{"compound": "4H-silicon carbide", "system": "Al_Si, 4H phase, defect on the Si h site, charge state -1, without free-carrier scattering, orientationally averaged", "method": "HSE06 (partly with r2SCAN force constants) + T-matrix and Boltzmann transport", "remark": "the same calculation in r2SCAN missed its lab check on dopants that give free carriers; the defect's scattering is probably a little low", "threshold defect concentration (lowering the lattice thermal conductivity at 300 K by 10%) [cm⁻³]": 8.9e+19}
{"compound": "wurtzite AlN", "space_group": "P63mc", "system": "Mn on Al's site, charge -1, 5 unpaired electrons, no free-carrier scattering, averaged over directions", "method": "HSE06 (partly with r2SCAN force constants) + T-matrix and Boltzmann transport", "remark": "the same calculation in r2SCAN missed its lab check on dopants that give free carriers; the defect's scattering is probably a little low; leaves out scattering by the defect's spin or reorientation", "threshold defect concentration (lowering the lattice thermal conductivity at 300 K by 10%) [cm⁻³]": 5.6e+18, "threshold defect concentration (lowering the lattice thermal conductivity at 300 K by 50%) [cm⁻³]": 1e+20}
{"compound": "α-Al2O3", "space_group": "R-3c", "system": "Ni on Al's site, charge -1, 2 unpaired electrons, no free-carrier scattering, averaged over directions", "method": "PBEsol (partly with r2SCAN force constants) + T-matrix and Boltzmann transport", "remark": "the same calculation in r2SCAN missed its lab check on dopants that give free carriers; the defect's scattering is probably a little low; leaves out scattering by the defect's spin or reorientation", "threshold defect concentration (lowering the lattice thermal conductivity at 300 K by 10%) [cm⁻³]": 6.1e+19}
{"compound": "ZnInGaO4", "space_group": "R3m", "system": "Zr on Zn's site, ordered model, charge +2, no free-carrier scattering, averaged over directions", "method": "r2SCAN + T-matrix and Boltzmann transport", "remark": "this method missed its lab check on dopants that give free carriers; the defect's scattering is probably a little low; the real, disordered material conducts heat much less well", "threshold defect concentration (lowering the lattice thermal conductivity at 300 K by 10%) [cm⁻³]": 8.2e+19}
{"compound": "cubic gallium(III) arsenide", "system": "Al_Ga, charge-neutral", "method": "r2SCAN + T-matrix and Boltzmann transport", "remark": "this method missed its lab check", "threshold defect concentration (lowering the lattice thermal conductivity at 300 K by 10%) [cm⁻³]": 6.6e+19}
{"compound": "beta-silicon nitride", "space_group": "#176", "system": "H_i, charge state +1, free-carrier scattering neglected, directionally averaged", "method": "HSE06 (partly with r2SCAN force constants) + T-matrix and Boltzmann transport", "remark": "the same calculation in r2SCAN missed its lab check on dopants that give free carriers; the defect's scattering is probably a little low; this method makes the pure crystal's conductivity far too high; a defect's relative effect may be much too large", "threshold defect concentration (lowering the lattice thermal conductivity at 300 K by 10%) [cm⁻³]": 6.6e+19}
{"compound": "zinc-blende GaP", "space_group": "F-43m", "system": "vacancy on P's site, charge +1, no free-carrier scattering", "method": "r2SCAN + T-matrix and Boltzmann transport", "remark": "this method missed its lab check on dopants that give free carriers; the defect's scattering is probably a little low; a lower structure may have been missed; this charge state may not be the stable one; rough, as an atom is too loosely held to be harmonic", "threshold defect concentration (lowering the lattice thermal conductivity at 300 K by 10%) [cm⁻³]": 9.3e+17, "threshold defect concentration (lowering the lattice thermal conductivity at 300 K by 50%) [cm⁻³]": 1.5e+19}
{"compound": "carbon", "space_group": "#227", "system": "S_C, charge state +2, free-carrier scattering neglected", "method": "HSE06 (partly with r2SCAN force constants) + T-matrix and Boltzmann transport", "remark": "the same calculation in r2SCAN missed its lab check on dopants that give free carriers; from a small supercell, whose images affect the defect strongly", "threshold defect concentration (lowering the lattice thermal conductivity at 300 K by 10%) [cm⁻³]": 3.1e+18, "threshold defect concentration (lowering the lattice thermal conductivity at 300 K by 50%) [cm⁻³]": 5.7e+19}